Simulation summary

[MACE-MPA-0 (machine-learned potential)] Y5Pb2O12 (space group C2/m, no. 12), cell parameters taken from Y5Ge2O12: lowest q = 0 optical phonon frequency ν_opt (minus sign if imaginary) = 46.45 cm-1
[rVV10] TeS2 (tellurium disulfide) (space group C2, no. 5), +2.25% shear, axes [001] and [010] (remark: doubtful: it relaxed to a cell whose proportions differ from the given one's by over 8%): lowest q = 0 optical phonon frequency ν_opt (minus sign if imaginary) = 132.9 cm-1
[DFT (PBEsol)] Pb3ZnS4 (space group P4/mmm, no. 123), cell parameters taken from Pb3SnS4: lowest q = 0 optical phonon frequency ν_opt (minus sign if imaginary) = -148.2 cm-1
[r2SCAN+rVV10] GeBi4Te7 (space group P-3m1, no. 164), -2.4% strain along [11-20], no Poisson relaxation: lowest q = 0 optical phonon frequency ν_opt (minus sign if imaginary) = 12.22 cm-1
[DFT (r2SCAN)] ordered HgS0.25Se0.5Te0.25 (space group Cmmm, no. 65), cell parameters taken from Eu4SSe2Te: lowest q = 0 optical phonon frequency ν_opt (minus sign if imaginary) = -149.9 cm-1
[DFT (r2SCAN)] B7N4As3 (space group I-4m2, no. 119): lowest q = 0 optical phonon frequency ν_opt (minus sign if imaginary) = 125.5 cm-1, isotropic average of the lattice thermal conductivity tensor at 300 K = 46.72 W/m-K, κ_lat ⊥ c at 300 K = 61.58 W/m-K, mean κ_lat of the monoisotopic crystal at T = 300 K = 47.78 W/m-K
[GFN1-xTB (tight binding)] InGaAlAs3 (space group P3m1): lowest q = 0 optical phonon frequency ν_opt (minus sign if imaginary) = 13.72 cm-1
[PET-OMat-S (machine-learned potential)] Rb2LiBi (space group Cmcm, no. 63), +2% (001) biaxial strain, out-of-plane dimension fixed: lowest q = 0 optical phonon frequency ν_opt (minus sign if imaginary) = 33.52 cm-1
[DFT (PBEsol)] Sr2AlO3H (space group I4mm, no. 107): lowest q = 0 optical phonon frequency ν_opt (minus sign if imaginary) = 130.3 cm-1, ε_∞ (isotropic average) = 3.898, n_avg (long-wavelength limit, mean over directions) = 1.974, double refraction (n_e − n_o) = 0.028
[BLYP] ZrRhP (space group F-43m, no. 216): lowest q = 0 optical phonon frequency ν_opt (minus sign if imaginary) = 214.5 cm-1
[AM05] AgInSn2 (space group P4/mmm, no. 123): lowest q = 0 optical phonon frequency ν_opt (minus sign if imaginary) = 39.47 cm-1
[DFT (PBEsol)] NbIr2 (space group Cmcm, no. 63): lowest q = 0 optical phonon frequency ν_opt (minus sign if imaginary) = 123.3 cm-1, electron-phonon coupling strength λ = 0.586, mean free path of electrons at 300 K = 3.741 nm
[HSEsol] base-centered orthorhombic (BCO) NiTi, biaxial ε_∥ = -1.5%, (001) plane: lowest q = 0 optical phonon frequency ν_opt (minus sign if imaginary) = 172.3 cm-1
[DFT (r2SCAN)] ordered AgI0.25Cl0.25Br0.5 (space group I-4, no. 82): lowest q = 0 optical phonon frequency ν_opt (minus sign if imaginary) = 15.22 cm-1, ε_∞ (isotropic average) = 4.058, n_avg (long-wavelength limit, mean over directions) = 2.014
[MACE-MPA-0 (machine-learned potential)] Ir5Al4Ge (space group P4/mmm, no. 123), uniaxial [110] strain of +1%: lowest q = 0 optical phonon frequency ν_opt (minus sign if imaginary) = 27.25 cm-1
[PET-MAD-S 1.6 (machine-learned potential)] LiInAs (space group P-3m1, no. 164): lowest q = 0 optical phonon frequency ν_opt (minus sign if imaginary) = 49.73 cm-1